DFT results

Compound; System; Method; Remark; Excess specific resistance relative to the clean boundary [fΩ m²]; Specific resistance (resistance × area) [fΩ m²]; Average reflection probability R [%]; Area-normalised Landauer conductance, G/A [×10¹⁵ S/m²]
molybdenum at a coherent Σ3 (111)[1-10] twin boundary in face-centered cubic rhodium; dopant on Rh site, 3.2 dopant atoms/nm²; r2SCAN + Landauer transport; "this method missed its lab check on pure metals' clean boundaries; may not be converged"; 0.135; 0.209; 31.6; 1.512